Simulation summary

At the r2SCAN with HSE06 band edges level, the H_i defect in MgSi2B12 (space group Pnma) shows a full width at half maximum of the emission band at room temperature for hole capture at charge -1 of 0.36 eV. According to r2SCAN+rVV10 with HSE06 band edges, the Te_Cd defect in ordered CdTe0.75Se0.25 (space group Pmm2) (1a site (0, 0, 0), most favorable growth conditions for the defect) (remark: further charges may be stable) has a formation energy for EF in the middle of the band gap of 1.40 eV. According to r2SCAN+rVV10 with HSE06 band edges, interstitial Mg in Mg2TeS (space group P3m1) (remark: further charges may be stable) has an unpaired electron number in the q = +2 state of 0.00 and an unpaired electron number in the q = +1 state of 1. At the r2SCAN+rVV10 level, the (001) surface of MoSbOF9 (space group P21/c) (ending in half a plane of F over half a plane of F and O) shows a directionally averaged tensile surface stress of 0.0 N/m. At the HSE06 level, the (1 5 1) surface of Ba4In2O7 (space group Cmcm) (terminated by half a plane of Ba over InO2, from the bulk band edges) shows an ionization potential (IP) of 3.55 eV. At the r2SCAN level, a dilute Si impurity in Ni4B3 (space group C2/c) (remark: it replaces B; with a chemical potential of -0.23 eV for the replaced atom) shows an enthalpy of solution from the pure element of -0.15 eV. According to DD-RSH-CAM, the F_O defect in monoclinic gallium(III) oxide (4i position, fractional coordinates 0.16, 0, 0.61) has a (+1/0) CTL above the VBM of 5.70 eV and a (+1/0) CTL below the CBM of 0.03 eV. According to r2SCAN+rVV10 with HSE06 band edges, the Se_i defect in ordered MgTe0.25Se0.75 (space group R3m) (in the growth limit that most favours this defect) (remark: further charges may be stable) has a formation energy for EF in the middle of the band gap of 2.19 eV. According to r2SCAN, the (0 1 1) surface of Zn2NiO4 (space group Imma) (terminated by half a plane of Ni over Zn) has an outward relaxation of surface Ni atoms relative to the slab center of -0.14 angstrom. According to r2SCAN with HSE06 band edges, the v_O defect in Ca4NiO6 (space group R-3c) (in equilibrium with the host's decomposition products) (remark: further charges may be stable) has a formation energy for EF in the middle of the band gap of 1.61 eV. According to r2SCAN, the (0 0 1) surface of FeCo6Al5 (space group Cmmm) (terminated by half a plane of Al over 3 Co) has a surface energy γ of 2.90 J/m². According to r2SCAN+rVV10, the (1 1 0) surface of tellurium dioxide (TeO2) (space group Pmc21) (terminated by O over TeO) has a surface energy γ of 0.52 J/m². According to HSE06, N on O's site next to a vacancy of O in HfSiO4 (space group I41/amd) (remark: some electrons of v_O(-3) may be the host's own) has a binding energy for Fermi level at the conduction band minimum (positive = bound) of -1.01 eV. According to r2SCAN, the (0 1 0) surface of BaNb2N4 (space group Cc) (terminated by N over Nb, from the bulk band edges) has an E_vac − E_CBM of 2.22 eV. According to r2SCAN, C_Ga–F_i in gallium(III) nitride (GaN) (remark: C_Ga–F_i(+2) can rearrange into a lower defect; C_Ga–F_i can rearrange into a lower defect) has a (+2/+1) CTL above the VBM of -0.52 eV. According to r2SCAN, the (0 0 1) surface of boron carbide (B4C) (space group Cm) (terminated by 2 B over BC, from the bulk band edges) has an E_vac − E_CBM of 2.60 eV. According to r2SCAN+U, the (1 0 -1) surface of NiVO3 (space group P-1) (terminated by O over 2 O) has an outward relaxation of surface O atoms relative to the slab center of -0.09 angstrom. According to r2SCAN, the (1 0 0) surface of CoCu3Al4 (space group P4/mmm) (terminated by CoCu3 over 4 Al) has an E_vac − EF of 4.31 eV. According to HSE06, the (1 0 0) surface of Ruddlesden–Popper Ba3Zr2O7 (terminated by Ba3Zr2O7 over Ba3Zr2O7, from the bulk band edges) has an ionization potential (IP) of 5.17 eV. At the r2SCAN with HSE06 band edges level, the Al_Mg defect in Cu2MgSiSeS3 (space group Cm) (in the growth limit that most favours this defect) shows a formation energy for EF in the middle of the band gap of 1.28 eV. At the r2SCAN+rVV10 with HSE06 band edges level, the Va_F defect in vanadium(V) oxyfluoride (VOF3) (space group P21/c) (atomic position 4e: 0.41, 0.61, 0.81) (remark: further charges may be stable) shows a (+1/0) CTL above the VBM of 3.24 eV, a (+1/0) CTL below the CBM of 2.16 eV, a (0/-1) CTL above the VBM of 5.26 eV and a (0/-1) CTL below the CBM of 0.14 eV. At the r2SCAN level, the (1 0 1) surface of CaRhIn (space group Pnma) (terminated by CaRh over Ca) shows a surface energy γ of 0.93 J/m². According to DD-RSH-CAM, the O_i defect in barium antimonate (BaSb2O6) (space group P-31m) has a (+1/0) CTL above the VBM of 3.10 eV, a (+1/0) CTL below the CBM of 3.70 eV, a (0/-2) CTL above the VBM of 5.56 eV and a (0/-2) CTL below the CBM of 1.24 eV. According to r2SCAN, a random alloy of Ca0.5Bi1.5Ru2O7 (space group Fd-3m) has an average volume per atom of 12.4 Å³ per atom. According to r2SCAN with HSE06 band edges, the v_P defect in CuGePS (space group R3m) (in the growth limit that most favours this defect) (remark: further charges may be stable) has a formation energy for EF in the middle of the band gap of 2.23 eV. At the HSE06 level, N on Te's site next to a vacancy of Zn in ZnTe (space group F-43m) (remark: N_Te–v_Zn can rearrange into a lower defect) shows a (0/-1) CTL above the VBM of 0.34 eV, a (0/-1) CTL below the CBM of 1.90 eV, a (-1/-2) CTL above the VBM of 0.42 eV, a (-1/-2) CTL below the CBM of 1.82 eV, a (-2/-3) CTL above the VBM of 1.53 eV and a (-2/-3) CTL below the CBM of 0.71 eV. At the r2SCAN level, the v_Nb^{0} defect in Nb3Si2 (space group P4/mbm) (Wyckoff position 2a at (0, 0, 0), Nb-rich limit) shows a formation energy without structural relaxation of 2.61 eV and a change in net magnetic moment of 0.0 μ_B. At the r2SCAN with HSE06 band edges level, interstitial N in γ-Ge3N4 (space group Fd-3m) (remark: further charges may be stable) shows a (+3/+2) CTL above the VBM of 0.95 eV, a (+3/+2) CTL below the CBM of 2.49 eV, a (+2/+1) CTL above the VBM of 1.06 eV, a (+2/+1) CTL below the CBM of 2.38 eV, a (+1/0) CTL above the VBM of 1.66 eV and a (+1/0) CTL below the CBM of 1.78 eV. According to r2SCAN+U, the (0 1 0) surface of InMoO4 (space group Cmmm) (terminated by O over InMoO2) has a m_loc of the uppermost Mo sites of 0.52 μ_B. According to r2SCAN with HSE06 band edges, interstitial Te in Na2Te2O5 (space group C2/c) (remark: further charges may be stable) has a (+4/+2) CTL above the VBM of 1.06 eV, a (+4/+2) CTL below the CBM of 3.03 eV, a (+2/0) CTL above the VBM of 1.81 eV, a (+2/0) CTL below the CBM of 2.28 eV, a (0/-2) CTL above the VBM of 2.85 eV and a (0/-2) CTL below the CBM of 1.24 eV. At the r2SCAN+U level, the (100) surface of NiMn4O8 (space group C2/m) (ending in O over NiMn2O2, from the bulk band edges) shows an E_vac − E_CBM of 4.27 eV. At the r2SCAN with HSE06 band edges level, the Na_Sr defect in Li2SrGeS4 (space group I-42m) shows a ZPL energy for electron capture by the 0 charge state of 2.84 eV, a lattice relaxation energy for electron capture by the 0 charge state of 0.73 eV, a mean phonon energy Eph for capture of an electron by the 0 charge state of 33 meV, a lower bound to the Huang-Rhys S factor for electron capture at a centre in charge state 0 of 22.3, a classical ΔEb for nonradiative electron capture at charge 0 of 1.52 eV and a luminescence band maximum for radiative capture of an electron by the defect with charge 0 of 2.11 eV.